Simulation summary

hcp Pd (P63/mmc), started as hcp; PBE; incompressibility 166 GPa; vs lab value: Pd (Fm-3m): bulk modulus 195 GPa (corrected for zero-point effects)
Zn3SeTe2 (C222, no. 21); Stillinger-Weber (force field) (remark: doubtful: it relaxed to a cell whose proportions differ from the given one's by over 8%); incompressibility 85 GPa
InAlGaP3 (Cm, no. 8); PET-MAD-S 1.6 (machine-learned potential); incompressibility 75 GPa
tetracobalt nitride (Pm-3m, no. 221), on the lattice of Mn4N; PET-OMat-S (machine-learned potential); incompressibility 194 GPa
IrRhAl (P3m1, no. 156); MACE-MPA-0 (machine-learned potential); incompressibility 222 GPa
rock-salt stannous sulfide (Fm-3m, no. 225), on the lattice of SnSe; LDA; incompressibility 42 GPa; vs lab value: unstrained SnS (alpha): bulk modulus 36.6 GPa
PtGeNi2Si4 (P2/m, no. 10); SevenNet-l3i5 (machine-learned potential); incompressibility 141 GPa
Cs2LiAlI6 (P4/mmm, no. 123); MACE-MPA-0 (machine-learned potential); incompressibility 13 GPa
Zn3CdSnSiO8 (R3m, no. 160); PBEsol; incompressibility 165 GPa
GeTiO3 (Pm-3m); vdW-DF-cx; incompressibility 194 GPa
W2TiVO8 (Cmm2, no. 35); PET-OMAD-S (machine-learned potential); incompressibility 253 GPa
wurtzite aluminum monophosphide; r2SCAN; incompressibility 90 GPa; vs lab value: AlP (F-43m): bulk modulus 95 GPa
Cd3SSeTe (Cm); Stillinger-Weber (force field); incompressibility 50 GPa
SiGe (P3m1, no. 156); PET-MAD-S 1.6 (machine-learned potential); incompressibility 77 GPa
InScAl2N4 (P3m1, no. 156); PBE; incompressibility 155 GPa
BAl3P2As2 (P3m1, no. 156); PBEsol; incompressibility 87 GPa
Al2PAs (R3m, no. 160); GFN1-xTB (tight binding); incompressibility 69 GPa
Cs2PbSnI6 (P4/mmm, no. 123); PET-MAD-S 1.6 (machine-learned potential); incompressibility 16 GPa
Cd3ZnS3Se (Pm, no. 6); PET-MAD-S 1.6 (machine-learned potential); incompressibility 61 GPa
TiWN2 (Pmm2, no. 25); PET-MAD-S 1.6 (machine-learned potential); incompressibility 285 GPa
La2CoGeO6 (P4/mmm); MACE-MPA-0 (machine-learned potential); incompressibility 173 GPa
B2 LaMg; PET-OMat-S (machine-learned potential); incompressibility 32 GPa
Fe3Ni3Se8 (C2/m); MACE-MPA-0 (machine-learned potential); incompressibility 63 GPa
zinc-blende CdSe (F-43m); optB86b-vdW; incompressibility 49 GPa; vs lab value: CdSe (P63mc): bulk modulus 53.2 GPa (ultrasonics)
Ba2AlTaO6 (P4/mmm); PBE; incompressibility 154 GPa
InGaAl2S6 (P-3m1, no. 164); MACE-MPA-0 (machine-learned potential); incompressibility 87 GPa
ScGaO3 (R32, no. 155); PBEsol; incompressibility 202 GPa
CoPtNi2Si4 (P21/m, no. 11); GFN1-xTB (tight binding) (remark: doubtful: it relaxed to a cell whose proportions differ from the given one's by over 8%); incompressibility 123 GPa
Ta2Ti2Si3Ge (Pm, no. 6); PET-OMat-S (machine-learned potential); incompressibility 150 GPa
ScInN2 (I41/amd); PET-OMAD-S (machine-learned potential); incompressibility 179 GPa
CoAlNi2 (R3m); PET-OMat-S (machine-learned potential); incompressibility 163 GPa
ZrMoO4 (P21, no. 4); PET-OMAD-S (machine-learned potential); incompressibility 196 GPa